[r2SCAN] Ag2Cu3 intermetallic [R-3m, no. 166]: N(E) within ~0.2 eV of E_F = 0.267 states/eV per atom
[PBE+D3] beta′-AgZn, under uniaxial strain of +1% in the [111] direction: N(E) within ~0.2 eV of E_F = 0.250 states/eV per atom, ⟨v_F⟩ = 14.07 10⁵ m/s
[PBEsol] SrCaTa2O6 (strontium calcium tantalum oxide) [Amm2, no. 38], with the lattice vectors of SrCaRu2O6: N(E) within ~0.2 eV of E_F = 0.245 states/eV per atom
[PBE] Pt4GeSi3 [Pm]: N(E) within ~0.2 eV of E_F = 0.248 states/eV per atom
[PBE] TiVO4 (titanium vanadium oxide) [I-4m2, no. 119]: N(E) within ~0.2 eV of E_F = 0.550 states/eV per atom, spin polarisation near the Fermi level = 95.38 %, max. atomic spin moment m_s = 0.976 Bohr magnetons
[PBE] BeCd2 intermetallic [Amm2, no. 38]: N(E) within ~0.2 eV of E_F = 0.264 states/eV per atom
[PBEsol] Li3Si (lithium silicide) [Pm-3m, no. 221]: N(E) within ~0.2 eV of E_F = 0.505 states/eV per atom, ⟨v_F⟩ = 6.556 10⁵ m/s, Drude ħω_p (rms average over x, y and z) = 6.911 eV, orientation-averaged ρλ product = 8.148 10⁻¹⁶ Ω m²
[PBE] Sn2HgN2 (tin mercury nitride) [P4mm, no. 99]: N(E) within ~0.2 eV of E_F = 0.321 states/eV per atom
[RPBE] VOTe [Pmn2_1, no. 31], with the lattice vectors of VOSe: N(E) within ~0.2 eV of E_F = 0.518 states/eV per atom, spin polarisation near the Fermi level = 42.75 %, max. atomic spin moment m_s = 1.691 Bohr magnetons
[PBE] NbSSe, freestanding sheet: N(E) within ~0.2 eV of E_F = 0.683 states/eV per atom
[PBEsol] Ta5Nb [P2/m], +1.5% biaxial strain in the (001) plane, other dimensions held: N(E) within ~0.2 eV of E_F = 1.342 states/eV per atom, energy relative to the unstrained structure = 10.50 meV/atom, average in-plane normal stress (+ tensile, − compressive) = 6.327 GPa
[rev-vdW-DF2] TiMoTe4 (titanium molybdenum telluride), freestanding sheet, with the lattice vectors of WMoTe4: N(E) within ~0.2 eV of E_F = 0.788 states/eV per atom
[SCAN] LaSbFe2O6 [R32, no. 155]: N(E) within ~0.2 eV of E_F = 0.334 states/eV per atom, spin polarisation near the Fermi level = -34.28 %, max. atomic spin moment m_s = 3.832 Bohr magnetons
[r2SCAN] HgIn5 intermetallic [P-6m2, no. 187]: N(E) within ~0.2 eV of E_F = 0.421 states/eV per atom
[SCAN] MoPd2NiGe2 (molybdenum palladium nickel germanide) [P-4m2, no. 115]: N(E) within ~0.2 eV of E_F = 1.001 states/eV per atom
[LAK] Co2FeIn [Fm-3m], on the lattice of Co2FeAl (remark: doubtful): N(E) within ~0.2 eV of E_F = 0.346 states/eV per atom, spin polarisation near the Fermi level = -14.50 %
[PW91] LiScNb2O6 (lithium scandium niobium oxide) [P4/mmm, no. 123]: N(E) within ~0.2 eV of E_F = 0.532 states/eV per atom
[PBEsol] NiAs-type nickel bismuthide [P6_3/mmc, no. 194]: N(E) within ~0.2 eV of E_F = 0.631 states/eV per atom, ⟨v_F⟩ = 6.274 10⁵ m/s
[PBEsol] HfCrN2 (hafnium chromium nitride) [P3m1, no. 156]: N(E) within ~0.2 eV of E_F = 0.523 states/eV per atom, ⟨v_F⟩ = 3.777 10⁵ m/s, spin polarisation near the Fermi level = -11.53 %, max. atomic spin moment m_s = 1.749 Bohr magnetons
[r2SCAN] LiAg2 intermetallic [P-62m, no. 189] (remark: doubtful: the k-mesh, or the interpolation on it, may be too coarse): N(E) within ~0.2 eV of E_F = 0.234 states/eV per atom
[PBEsol] Ti3SeS2 [Cm], +0.8% uniaxial strain along [100] (remark: doubtful): N(E) within ~0.2 eV of E_F = 0.188 states/eV per atom
[rev-vdW-DF2] Sn2Cd2SeTe3 [Pmm2], -2.4% uniaxial strain along [001]: N(E) within ~0.2 eV of E_F = 0.219 states/eV per atom, energy relative to the unstrained structure = 3.045 meV/atom, uniaxial stress (tension positive) = -1.343 GPa
[GFN1-xTB (tight binding)] NbWS4 (niobium tungsten sulfide), freestanding sheet, under an in-plane biaxial strain of +1.5%: N(E) within ~0.2 eV of E_F = 0.863 states/eV per atom, energy relative to the unstrained structure = 4.740 meV/atom, mean in-plane stress (σ_xx + σ_yy)/2 (negative in compression) = 1.399 N/m
[r2SCAN] MoCr2Sn6 intermetallic [C222, no. 21] (remark: not the ground state; doubtful): N(E) within ~0.2 eV of E_F = 0.628 states/eV per atom, spin polarisation near the Fermi level = 18.41 %, max. atomic spin moment m_s = 3.672 Bohr magnetons
[rev-vdW-DF2] Ti2Si3C3Sn2 [R3m, no. 160]: N(E) within ~0.2 eV of E_F = 0.495 states/eV per atom, spin polarisation near the Fermi level = 9.75 %, max. atomic spin moment m_s = 0.360 Bohr magnetons
[PBE] CdSnO2 (cadmium tin oxide) [P4/mmm, no. 123], with the lattice vectors of CdZnO2: N(E) within ~0.2 eV of E_F = 0.149 states/eV per atom, ⟨v_F⟩ = 5.630 10⁵ m/s
[PBE+D3(BJ)] WVS4 (tungsten vanadium sulfide) [P-6m2, no. 187], under biaxial strain of -3% in the (0001) plane: N(E) within ~0.2 eV of E_F = 0.373 states/eV per atom, spin polarisation near the Fermi level = -16.56 %, max. atomic spin moment m_s = 0.505 Bohr magnetons, energy relative to the unstrained structure = 27.06 meV/atom, average in-plane normal stress (+ tensile, − compressive) = -8.732 GPa
[PBEsol] TaCu intermetallic [R-3m, no. 166]: N(E) within ~0.2 eV of E_F = 0.756 states/eV per atom, ⟨v_F⟩ = 5.237 10⁵ m/s
[r2SCAN] Zr4WSi5 (zirconium tungsten silicide) [R-3m, no. 166] (remark: doubtful): N(E) within ~0.2 eV of E_F = 0.271 states/eV per atom
[r2SCAN] C11b CuZr2: N(E) within ~0.2 eV of E_F = 0.553 states/eV per atom, ⟨v_F⟩ = 4.148 10⁵ m/s
[PBE] CoNi2Ge6 (cobalt nickel germanide) [I4/mmm, no. 139], under biaxial strain of -1% in the (001) plane: N(E) within ~0.2 eV of E_F = 0.403 states/eV per atom, energy relative to the unstrained structure = 1.401 meV/atom, average in-plane normal stress (+ tensile, − compressive) = -1.352 GPa
[PBEsol] Co2Mn intermetallic [I4/mcm, no. 140]: N(E) within ~0.2 eV of E_F = 1.064 states/eV per atom, spin polarisation near the Fermi level = 8.25 %, max. atomic spin moment m_s = 1.225 Bohr magnetons